monoclinic zirconia, F on the O site paired with Sc on the Zr site, charge +1, spin 1/2, on the O site with 3 Zr at a mean 2.09 Å, about C1 symmetry, nucleus: Sc with 6 O at 2.08 to 2.22 Å and 1 F at 2.19 Å, part of the defect, 2.16 Å from the atom with the most spin / DD-PBE0 on HSE06 geometries (remark: transition-metal guests' couplings missed their lab check) / scandium-45 isotropic hyperfine constant -11.3 MHz / ⁴⁵Sc dipolar hyperfine coupling constant T (A_∥ = a_iso + 2T) -0.28 MHz